formula & case & functional & remark & result \\
\hline
a-InGaZnO4 obtained at a quenching rate of 3 K ps⁻¹ & H atom (neighbours Ga at 1.52 Å (which has 3 O), Zn at 2.18 Å (4 O); nearest O at 2.04 and 2.60 Å) at an O vacancy holding one H (charge -1; as H on metal; the missing O was bonded to 1 In, 1 Ga and 2 Zn; nearest metals Ga at 1.2 Å, Ga at 1.7 Å, Ga at 2.8 Å, Zn at 3.0 Å and In at 3.3 Å) & HSE06 on r²SCAN geometries & such values missed their lab check, which had only other elements; a learned potential made the glass; it may ionize in a larger cell; metals trap two of the electrons, and in HSE06 such forms are almost never as stable as charge +1 & C_Q(²H) 0.078 MHz; ηQ 0.13 \\
non-crystalline SiO2 with 4.1 surface OH groups per square nanometer & benzaldehyde adsorbed, 1.45 nm² supercell & transition-state theory on r²SCAN+rVV10 & not checked against measurements; one patch of a glass that a learned potential made; the slab has a lower form & activation energy for molecular desorption from the Arrhenius equation at 250 °C 1.23 eV; log10 of the pre-exponential for desorption of the adsorbed molecule without reaction, in s⁻¹, at 250 °C 18.5; 150 °C rate constant for desorption as the intact molecule, as log10(k/s⁻¹) 3.9; 250 °C rate constant for desorption as the intact molecule, as log10(k/s⁻¹) 6.7; 350 °C rate constant for desorption as the intact molecule, as log10(k/s⁻¹) 8.6; 450 °C rate constant for desorption as the intact molecule, as log10(k/s⁻¹) 9.9 \\
wurtzite AlN with Sc on 16.7% of the cation sites & (0001) film at +2% biaxial strain, one quasi-random Al40Sc8N48 cell & r²SCAN+rVV10 & not checked against measurements & static dielectric constant perpendicular to c at fixed strain 8.93; κ33 (static, fixed strain) 11.93 \\
initially bare Mo(100), after adsorbing 5.1 F per nm² & 0.79 nm² cell & rev-vdW-DF2//r²SCAN+rVV10 & r2SCAN+rVV10 missed its lab check on level shifts; r2SCAN+rVV10's magnetism here may be an artefact & work function (WF) 4.91 eV; work function change upon surface modification 0.55 eV \\
otherwise H-terminated Si(001)-(2×1) with nonrebonded SB steps & reaction BH3(g) → BH2* + H* (dissociative adsorption) at two neighbouring atoms of a step's edge (bare Si and bare Si), 4.73 nm² surface cell & rev-vdW-DF2//r²SCAN+rVV10 & r2SCAN+rVV10 missed its lab check on barriers; a barrierless path may exist; a spin crossing wasn't calculated; the saddle may be that of another motion & activation barrier from the adsorbed state 0.00 eV; ETS − E(separated reactants) -1.25 eV; activation energy for the back reaction 0.82 eV \\
pristine W(110) after an uptake of 4.7 H atoms nm⁻² & recoil ejection of H from the surface, T = 0 K, cell area A = 0.85 nm², outward recoil ⊥ surface, outermost H bound to 3 substrate W atoms & RPBE on r²SCAN geometries & the same calculation in r2SCAN missed its lab check on differences between elements' cohesive energies & neutral H removal energy at frozen geometry 2.89 eV \\
B1 TiC & substitutional In impurity at the Ti site & RPBE & not checked against measurements & one third of the trace of the isotropic elastic dipole tensor, Tr(P)/3 (positive if the defect expands the lattice) 11.8 eV \\
β-Ga2O3 & Fe interstitial, in the energetically most favorable arrangement on its migration route & PBEsol & a rival form or path lies close; not checked against measurements & V_rel (q = +2, EF = VBM) 14.9 Å^3; relaxation volume in charge state +2 with the Fermi level at the conduction band minimum 29.5 Å^3 \\